Calculated properties

When beta-O5V2 (+2.4% isotropic strain within the (001) plane) is calculated with r2SCAN+D3(BJ) (remark: doubtful), the minimum first-shell coordination distance d_min of O is 1.561 Å.
We ran r2SCAN on CaPtAs2O8 in C2/m (+2% biaxial strain in the (001) plane) (remark: doubtful: two programs disagree under PBEsol) and found that its minimum first-shell coordination distance d_min of O is 1.643 Å.
We ran HSE06 on ScNbO4 in Cmc21 (+0.8% biaxial strain in the (001) plane) (remark: doubtful: two programs disagree under PBEsol) and found that its minimum first-shell coordination distance d_min of O is 1.783 Å.
We ran r2SCAN on moganite (O2Si) and found that its minimum first-shell coordination distance d_min of O is 1.611 Å and its maximum first-shell O–neighbour separation r_max is 1.620 Å.
When Ba2O6PbPt2Sr in Cm is calculated with HSE06, the minimum first-shell coordination distance d_min of O is 2.016 Å and the maximum first-shell O–neighbour separation r_max is 2.064 Å.
We ran r2SCAN on Bi2WO6 in Aea2 (-2.25% uniaxial strain along [010]) (remark: doubtful: two programs disagree under PBEsol) and found that its minimum first-shell coordination distance d_min of O is 1.793 Å.
We ran PBEsol on TeO2 in C2 (at 1.5 GPa) (remark: doubtful) and found that its minimum first-shell coordination distance d_min of O is 1.919 Å.
We ran r2SCAN on paramontroseite O2V (shear strain of +3.6% between the [001] and [100] directions) (remark: doubtful: the cell may not be fully relaxed) and found that its minimum first-shell coordination distance d_min of O is 1.831 Å.
When rhombohedral BiFeO3 in R3c is calculated with HSE06 (remark: doubtful: two programs disagree under PBEsol), the minimum first-shell coordination distance d_min of O is 1.944 Å.
We ran r2SCAN on baddeleyite-type HfO2 and found that its minimum first-shell coordination distance d_min of O is 2.034 Å and its maximum first-shell O–neighbour separation r_max is 2.237 Å.
We ran r2SCAN on As2BaHfO8 in C2/m (external pressure of 4 GPa) (remark: doubtful: two programs disagree under PBEsol) and found that its minimum first-shell coordination distance d_min of O is 1.654 Å.
We ran r2SCAN on monoclinic Ag2CO3 and found that its minimum first-shell coordination distance d_min of O is 1.283 Å and its maximum first-shell O–neighbour separation r_max is 1.296 Å.